GGA-PBEsol gives BCr₂Pt₆(111) (Fm-3m, No. 225) (thickness t = 13.8 Å) a density of states within about 0.2 eV of the Fermi energy of 0.949 states/eV per atom, a degree of spin polarisation around EF of 69.61 % and a maximum atom-resolved spin moment of 3.381 Bohr magnetons.
r²SCAN predicts that PtSnTe(100) (Pca2₁, No. 29) (thickness t = 13.0 Å) has a density of states within about 0.2 eV of the Fermi energy of 0.357 states/eV per atom.
r²SCAN gives Ag₄CuLa₅(101) (P4/mmm, No. 123) (thickness t = 7.2 Å) a density of states within about 0.2 eV of the Fermi energy of 1.129 states/eV per atom.
HSEsol gives Y3Sc2 (R-3m) a density of states within about 0.2 eV of the Fermi energy of 1.275 states/eV per atom.
r²SCAN predicts that AsC₂Hf₄Te(11-20) (P-6m2, No. 187) (thickness t = 3.4 Å) has a density of states within about 0.2 eV of the Fermi energy of 0.537 states/eV per atom.
MS-B86bl predicts that AgCd₂GaO₄ (I-42m, No. 121) has a density of states within about 0.2 eV of the Fermi energy of 0.240 states/eV per atom.
r²SCAN gives HfZrGe2 (Pmc21) a density of states within about 0.2 eV of the Fermi energy of 0.196 states/eV per atom.
optB88-vdW predicts that LaMg₈ (I4/mmm, No. 139) has a density of states within about 0.2 eV of the Fermi energy of 0.372 states/eV per atom.